YbCdGe [No. 189] by DFT-PBEsol -> rise of pressure for each kelvin at fixed volume and 300 K by PBEsol 3.28 MPa/K
HoHf3TaC5 [No. 160] by DFT-PBEsol -> rise of pressure for each kelvin at fixed volume and 300 K by PBEsol 4.35 MPa/K, absolute value of the mean linear thermal expansion at 300 K by PBEsol 6.2 10⁻⁶/K
Rh2Te3 [No. 148] by DFT-PBEsol -> rise of pressure for each kelvin at fixed volume and 300 K by PBEsol 1.52 MPa/K, absolute value of the mean linear thermal expansion at 300 K by PBEsol 6.5 10⁻⁶/K
Ti2Ta [P6/mmm] by DFT-PBEsol -> rise of pressure for each kelvin at fixed volume and 300 K by PBEsol 3.61 MPa/K
DyWN2 [No. 12] by DFT-PBEsol -> rise of pressure for each kelvin at fixed volume and 300 K by PBEsol 4.41 MPa/K, absolute value of the mean linear thermal expansion at 300 K by PBEsol 5.8 10⁻⁶/K
YbTiN2 [R-3m] by DFT-PBEsol -> rise of pressure for each kelvin at fixed volume and 300 K by PBEsol 6.55 MPa/K
LiLaI2 [No. 166] by DFT-PBEsol -> rise of pressure for each kelvin at fixed volume and 300 K by PBEsol 2.76 MPa/K, adiabatic warming under pressure at 300 K by PBEsol 16.7 K/GPa
Er2AlSi2 [No. 71] by DFT-PBEsol -> rise of pressure for each kelvin at fixed volume and 300 K by PBEsol 3.00 MPa/K